- In2Y (space group P6/mmm, hexagonal): r²SCAN CIE 1976 lightness 81, a* -3, b* value 3, CIELAB chroma C* 4
- Br8CsHgIn2 (space group R-3, rhombohedral): r2SCAN+rVV10 distance to the convex hull 111 meV per atom, atomisation energy per atom 2.57 eV atom⁻¹, mass density 4.72 g/cm3, E_form (SOC) -1.009 eV atom⁻¹
- V11W2 (space group R-3m, rhombohedral): r²SCAN on-site magnetic moment m_W -0.06 Bohr magnetons
- Ag2Al4Ga5 (space group C2/m, monoclinic): r²SCAN reflectance at 450 nm 87 %, reflectance at 550 nm 87 %, reflectance at 633 nm 87 %, reflectance at 650 nm 87 %
- Sr3TeS2 (space group P-3m1): HSE computed band gap Eg 2.33 eV
- Ra2CrNbO6 (space group Fm-3m): r2SCAN+U shifted to the HSE06 gap long-wavelength refractive index 2.24, ε_inf 5.03, index of refraction n for 589 nm light 2.32, Abbe value 23, E_onset (direct absorption, α = 1/μm) 4.14 eV, computed onset energy in excess of the band gap Eg 0.49 eV
- AuLaPdSn2 (space group P21/m, monoclinic): r²SCAN ε2^inter(3 eV) 12, ε2^inter(5 eV) 7.5
- Al4La2Pd3Zn (space group P-4m2, tetragonal): r²SCAN n(Zn 3d) per atom summed over filled states 9.9, normalized first moment of the occupied Zn 3d projected density of states about EF -7.44 eV, n(Al 3p) per atom summed over filled states 2.2, normalized first moment of the occupied Al 3p projected density of states about EF -2.51 eV
- C12H16OSe2 (space group P-1, triclinic): HSE computed band gap Eg 3.87 eV
- Sb3Sn3Zr10 (space group P-62m, hexagonal): r²SCAN shear modulus 31.8 GPa, elastic modulus (E) 86.8 GPa, Poisson's ratio 0.37, mass density 7.49 g/cm3, hydrostatic bulk modulus 108 GPa, universal elastic anisotropy index 1.8
- MoCrSi4 (space group C2/m): r²SCAN reflectance at 450 nm 51 %, reflectance at 550 nm 46 %, reflectance at 633 nm 45 %, reflectance at 650 nm 45 %
- AgSn3Sr (space group I4mm, tetragonal): r²SCAN absorption cross section per unit volume of a small sphere in water from 400 to 700 nm 12 μm²/μm³, absorption cross section per unit volume of a small sphere in water from 700 to 1350 nm 4.4 μm²/μm³
- HfIn3Zr2 (space group Cmmm, orthorhombic): r²SCAN ε2^inter(0.5 eV) 27, ε2^inter(0.75 eV) 18, ε2^inter(1 eV) 13, ε2^inter(1.25 eV) 18, ε2^inter(1.5 eV) 20, ε2^inter(2 eV) 17
- Ba8Mg2Au (space group C2/m): r²SCAN N(EF) including spin-orbit coupling 0.81 per eV per atom
- CdO6Pb2Te (space group C2/c, monoclinic): r²SCAN elastic stiffness constant C11 155 GPa, elastic stiffness constant C12 74.0 GPa, elastic stiffness constant C13 104 GPa, elastic stiffness constant C22 155 GPa, elastic stiffness constant C23 85.9 GPa, elastic stiffness constant C33 189 GPa
- C10H20N2O6 (space group P21/c, monoclinic): HSE computed smallest direct band-gap energy Eg,dir 5.38 eV, computed band gap with SOC 5.38 eV
- MnMoVW (space group F-43m, cubic): r²SCAN N(EF) including spin-orbit coupling 0.63 per eV per atom
- Mn3O8Zn2 (space group C2/m, monoclinic): HSE computed smallest direct band-gap energy Eg,dir 3.10 eV
- β-Mg2O7P2: HSE computed smallest direct band-gap energy Eg,dir 7.75 eV, computed band gap with SOC 7.50 eV
- Rb8Sb2Se (space group Immm, orthorhombic): r2SCAN+rVV10 electron band mass 0.21 m_0
- BaIn2Sr8 (space group C2/m, monoclinic): r²SCAN first-neighbor distance r(Sr–In) 3.46 Å, first-neighbor distance r(Ba–Sr) 4.19 Å
- Li2C6H4O8S2·2H2O (space group P-1, triclinic): r2SCAN+rVV10 bulk-to-shear modulus ratio 2.03, longitudinal wave velocity 4.91 km/s, vt 2.68 km/s, mean sound velocity vm 2.99 km/s, ΘD 418 K, κ_min 1.3 W/(m·K)
- As3H2Mg3NaO12 (space group C2/c, monoclinic): r²SCAN compression modulus 99 GPa
- HoNi5Si3 (space group Pnma, orthorhombic): r²SCAN first-neighbor distance r(Ni–Si) 2.24 Å, first-neighbor distance r(Ho–Si) 2.89 Å
- CRh3Tb (space group Pm-3m, cubic): r²SCAN CIE 1976 lightness 79, a* -6, b* value 0.00, CIELAB chroma C* 6
- GeKS5Ta (space group P-1, triclinic): r²SCAN compression modulus 19 GPa
- Ga2MgPdSc4 (space group R-3m, rhombohedral): r²SCAN average Bader volume of Sc 12.6 Å³, average Bader volume of Mg 8.9 Å³, average Bader volume of Pd 27.9 Å³, average Bader volume of Ga 33.7 Å³
- AlGa2Sc5 (space group I4/mcm, tetragonal): r²SCAN μ_0M_s 0.057 T, spin polarisation at the Fermi level 8 %
- MnInF6 (space group P-1): r2SCAN+U magnetic moment per atom 0.50 μB/atom
- Cs2O (space group P-3m1, trigonal): r2SCAN+rVV10 distance to the convex hull 0.0 meV per atom, atomisation energy per atom 2.66 eV atom⁻¹, mass density 4.81 g/cm3 [measured: Cs2O (R-3m): cohesive energy = 179 kcal/mol (298 K), density = 4.65 g/cm³]
- Br6InLiU (space group P-31c, trigonal): r2SCAN+U effective density of states for holes at T = 300 K 8.6e+18 cm⁻³, separation of the two highest valence bands in the VBM spin channel 0.23 eV, depth of the opposite-spin valence-band top below the VBM 0.21 eV
- BaPd2Sb2 (space group P21/m, monoclinic): r2SCAN+rVV10 ΔHf -0.87 eV atom⁻¹